DFT-r2SCAN run on Pt2InAl (space group P63/mmc) finished: E_form = -0.79 eV per atom